Calculated properties

Q: What does DFT-r2SCAN give for AgInPbS3 [Cm]?
A: The mean distance between the lead site and the 4 closest atoms is 2.858 angstrom.

Task: estimate the DFT-r2SCAN result for AsCdPbSb [Cc].
Answer: mean distance between the lead site and the 4 closest atoms 2.827 angstrom

Q: What does rVV10 give for PbPtS2Se [C2/m]?
A: The mean distance between the lead site and the 4 closest atoms is 2.635 angstrom.

Task: estimate the DFT-HSE06 result for PbSe2Te2Zn3 [Pm].
Answer: mean distance between the lead site and the 4 closest atoms 2.942 angstrom

Q: What does DFT-HSE06 give for ordered ZnPbSe0.5S1.5 [Pm]?
A: The mean distance between the lead site and the 4 closest atoms is 2.932 angstrom.

Q: What does DFT-r2SCAN give for Ag2HgPbSTe3 [Cm]?
A: The mean distance between the lead site and the 4 closest atoms is 2.833 angstrom.

Task: estimate the DFT-r2SCAN result for Cd2Pb2P3Sb [C2].
Answer: mean distance between the lead site and the 4 closest atoms 2.704 angstrom

Q: What does DFT-r2SCAN give for Ge4PbSi3 [Pm]?
A: The mean distance between the lead site and the 4 closest atoms is 2.633 angstrom.